Calculated properties

Calculations on Ti2CdC in R-3m with DFT-PBEsol yield a formation energy of -0.62 eV per atom.